Simulation summary

Within PBEsol, SrPbHfTiO6 (space group Pmmm) is found to have a Pb–neighbour distance averaged over the 12 closest atoms of 2.854 Å.